DFT results

Task: estimate the r2SCAN-L result for Pb5SnSe5S (Pm) (remark: doubtful: it includes the strain energy of another functional's geometry).
Answer: energy of mixing from Pb5SnS6 and Pb5SnSe6 in the P2/m structure 3.586 meV/atom